First-principles data

* Sr4In2Au6Sn3Ge5 [Fmm2]: r2SCAN+SOC (remark: doubtful: it includes the strain energy of another functional's geometry) formation energy per atom -0.52 eV atom⁻¹
* Ca₂ScSbO₆ [Fm-3m]: HSE06 formation energy per atom -2.71 eV atom⁻¹
* Co₂WGe₂ [I4/mmm]: PET-OMat-S (machine-learned potential) formation energy per atom 0.28 eV atom⁻¹
* Cd₂OSe [I-42d]: LDA (remark: doubtful: it includes the strain energy of another functional's geometry) formation energy per atom -0.80 eV atom⁻¹
* Mn₃Cr₃Ge₂ [R32]: r2SCAN formation energy per atom 0.19 eV atom⁻¹
* K₂NiCl₄ [I4/mmm]: HSE06 (remark: doubtful: it includes the strain energy of another functional's geometry) formation energy per atom -1.71 eV atom⁻¹
* Mg2SnGeO6 [C2/m]: HSE06 formation energy per atom -2.06 eV atom⁻¹
* Ge₄RuP₄ [P1]: HSE06 formation energy per atom -0.31 eV atom⁻¹
* CsLiHgF₆ [P-31c]: PBEsol formation energy per atom -1.79 eV atom⁻¹
* CoN (cobalt mononitride) [P6₃mc]: RPA@r2SCAN formation energy per atom 0.37 eV atom⁻¹
* W₂Ir₃Ni₃ [P-6m2]: SevenNet-l3i5 (machine-learned potential) formation energy per atom -0.22 eV atom⁻¹
* In₃AlO [Pm-3m]: r2SCAN formation energy per atom -0.11 eV atom⁻¹
* MnNi₃Al₂ [P-3m1]: SevenNet-l3i5 (machine-learned potential) formation energy per atom -0.52 eV atom⁻¹
* Cu6MgGe [P4/mmm]: r2SCAN formation energy per atom 0.00 eV atom⁻¹
* Mo₃VS₈ [Imm2]: rev-vdW-DF2 formation energy per atom -1.03 eV atom⁻¹
* Sc₅Ag₄Al [P4/mmm]: HSE06 formation energy per atom -0.34 eV atom⁻¹
* Pd3Se2 [R32]: SevenNet-l3i5 (machine-learned potential) formation energy per atom -0.27 eV atom⁻¹
* NbPt2Al3 [P4/mmm]: RPA@r2SCAN formation energy per atom -0.76 eV atom⁻¹
* LaInH₆ [R-3m]: r2SCAN+rVV10 formation energy per atom -0.06 eV atom⁻¹
* Mg₄Pd₃Cd [R-3m]: HSE06 formation energy per atom -0.67 eV atom⁻¹
* Sn₂Si₆C₇Ge [R3m]: PBEsol formation energy per atom 0.26 eV atom⁻¹
* Ag₂AlGaSTe₃ [P1]: r2SCAN formation energy per atom -0.46 eV atom⁻¹
* Sn4S3Te [Cmmm]: PBEsol formation energy per atom -0.38 eV atom⁻¹
* K₃Au₂Br₅ [I4/mmm]: MS0 (remark: doubtful: it includes the strain energy of another functional's geometry) formation energy per atom -0.95 eV atom⁻¹